First-principles data

WC gives GeC (P42/mnm) (on the lattice of SiC) a calculated band gap E$_{g}$ of 1.95 eV.